Computed values

## Cs<sub>2</sub>SnCl<sub>4</sub>I<sub>2</sub> (I4/mmm)
PET-OMAD-S (machine-learned potential) results
cell volume per atom: 34.9 Å³ per atom

## SrTe<sub>3</sub> (P-42<sub>1</sub>m), (100) face, 15.5 Å film
DFT (PBEsol) results
ionization energy: 5.01 eV

## Nb<sub>2</sub>Rh<sub>5</sub>Pt<sub>5</sub> (C2/m), (100) face, 15.6 Å film
hybrid DFT (HSE06) results
remark: doubtful: it includes the strain energy of another functional's geometry
surface energy γ: 2.38 J/m2

## Fe<sub>6</sub>CoPt (P4/mmm), Mn substitutional on Fe (Mn<sub>Fe</sub>) (site 3 of 3), 4.17% Mn
DFT (PBEsol) results
lattice parameter a: 4.052 Å
lattice parameter c: 5.753 Å
mean distance between the dopant and its 8 nearest neighbours: 2.548 Å
change in average atomic volume: 0.202 %

## θ-Al2O3 (C2/m), (001) surface, 10.9 Å film
DFT (r2SCAN) results
theoretical energy band gap: 3.58 eV
measured: bulk Al2O3 (θ, C2/m): band gap = 7.4 eV

## Ca<sub>2</sub>CrTaO<sub>6</sub> (C2/m)
WC results
remark: not the ground state
maximum spin magnetic moment on a single atom: 2.603 μB

## MgNbZn<sub>2</sub> (P4/mmm)
hybrid DFT (HSE06) results
electronic density of states near the Fermi level (within about 0.2 eV): 0.210 states/eV per atom
average Fermi velocity: 7.979 10⁵ m/s

## NiAu<sub>4</sub>Cu<sub>5</sub> (P4/mmm), (110) face, 8.2 Å film
DFT (r2SCAN) results
work function Φ: 4.91 eV

## Sc<sub>6</sub>AgTe<sub>2</sub> (P-62m)
hybrid DFT (HSE06) results
remark: doubtful: it includes the strain energy of another functional's geometry
enthalpy of formation: -0.67 eV/atom

## La<sub>2</sub>IrRu<sub>2</sub>Ni (C2/m)
DFT (r2SCAN) results
electronic density of states near the Fermi level (within about 0.4 eV): 0.782 states/eV per atom
enthalpy of mixing ΔH<sub>mix</sub> from the R-3m end members La<sub>2</sub>Ru<sub>3</sub>Ni and La<sub>2</sub>Ir<sub>3</sub>Ni: -3.823 meV per atom

## LaPd<sub>2</sub>Au (Pmma), (001) face, 20.5 Å film
vdW-DF results
electronic density of states near the Fermi level (within about 0.2 eV): 0.377 states/eV per atom

## SrTl (Pm-3m), (110) face, 14.2 Å film
DFT (r2SCAN) results
work function Φ: 3.14 eV

## AlB2 (P6/mmm)
r²SCAN+D3(BJ) results
electronic density of states near the Fermi level (within about 0.2 eV): 0.116 states/eV per atom

## Cu<sub>2</sub>GeSeTe<sub>2</sub> (Imm2), (100) face, 8.5 Å film
SCAN+rVV10 results
remark: doubtful
electronic density of states near the Fermi level (within about 0.2 eV): 0.292 states/eV per atom

## ordered Mg<sub>0.5</sub>Zn<sub>0.5</sub>Se<sub>0.125</sub>Te<sub>0.875</sub> (Pmm2)
hybrid DFT (HSE06) results
density: 4.532 g cm⁻³
mean nearest-neighbor separation: 2.658 Å
lattice parameter a: 4.399 Å
unit-cell parameter b: 8.826 Å
lattice parameter c: 12.56 Å
average nearest-neighbor distance around Mg (CN = 4): 2.755 Å

## IrIn (C2/m), (100) surface, 12.0 Å film
r²SCAN+SOC results
work function Φ: 4.13 eV

## Ca3ScCu3Au (I4/mmm)
SevenNet-0 (machine-learned potential) results
bulk modulus: 52 GPa

## SrAu5Ga (I-4m2), (100) surface, 7.1 Å film
TASK results
work function Φ: 4.15 eV

## CuPd<sub>5</sub>Au<sub>6</sub>In<sub>4</sub> (Fmmm)
DFT (PBEsol) results
enthalpy of formation: -0.32 eV/atom

## LaTiGe (P4/nmm), (100) face, 10.3 Å film
DFT (PBEsol) results
net spin moment: 0.12 μ_B/atom

## Ta<sub>12</sub>Cr (R-3m), (10-11) face, 9.2 Å film
DFT (r2SCAN) results
electronic density of states near the Fermi level (within about 0.2 eV): 1.037 states/eV per atom

## aluminium antimonide, Cl substitutional on Sb (Cl<sub>Sb</sub>), 1 in 16
r²SCAN+D3(BJ)-ATM results
theoretical widest band gap in the vicinity of the Fermi level: 0.979 eV
theoretical energy gap between occupied and unoccupied states: 0.189 eV
measured: undoped AlSb (zincblende, F-43m): band gap = 1.6 eV (0 K)

## SrNi3Si2 (P63/mmc), neutral B interstitial, 36-atom cell, from the pure elements
hybrid DFT (HSE06) results
remark: doubtful: it includes the strain energy of another functional's geometry
formation energy E<sub>f</sub>: 1.70 eV

## Sc<sub>3</sub>Rh<sub>2</sub>PdGa<sub>3</sub> (P31m), neutral Ga-on-Rh antisite (Ga<sub>Rh</sub>), 27-atom cell
vdW-DF3-opt2 results
electronic density of states near the Fermi level (within about 0.4 eV): 0.616 states/eV per atom

## Ga<sub>2</sub>Sn<sub>2</sub>Bi (I4/mmm)
PBEsol+D3(BJ) results
remark: doubtful: it includes the strain energy of another functional's geometry
enthalpy of formation: 0.03 eV/atom

## RhPt2, (001) film, about 12 Å thick, with Ni for the outermost Pt
DFT (PBEsol) results
work function Φ: 5.03 eV

## Zr<sub>6</sub>Sn<sub>2</sub>O (P4/mnc)
DFT (r2SCAN) results
lattice parameter a: 6.142 Å
lattice parameter c: 9.571 Å

## Pt5P2 (C2/c)
hybrid DFT (HSE06) results
remark: doubtful: it includes the strain energy of another functional's geometry
enthalpy of formation: -0.54 eV/atom

## KGaSe<sub>2</sub> (C2/c)
hybrid DFT (HSE06) results
theoretical energy band gap: 3.38 eV

## Mg<sub>3</sub>Cu<sub>8</sub>In (P3m1), Ca substitutional on Mg (Ca<sub>Mg</sub>) (next to 12 Cu, 1 In and 3 Mg), 1 in 9
DFT (r2SCAN) results
lattice parameter a: 4.967 Å
lattice parameter c: 8.072 Å
mean distance between the dopant and its 16 nearest neighbours: 2.986 Å
change in average atomic volume: 2.010 %

## Pt<sub>2</sub>NiPdS<sub>8</sub> (P-1)
PBEsol+DMFT results
largest long-lived d-shell local moment in the paramagnetic state: 0.118 μB
largest equal-time local magnetic moment of any d shell: 1.124 μB
QP mass enhancement: 1.092

## Hf<sub>3</sub>TaS<sub>4</sub>Se<sub>4</sub> (Cm), neutral vacant Se site (Va<sub>Se</sub>) (site 1 of 4), 24-atom cell, from the pure elements
optB88-vdW results
remark: doubtful: it includes the strain energy of another functional's geometry
formation energy E<sub>f</sub>: 3.67 eV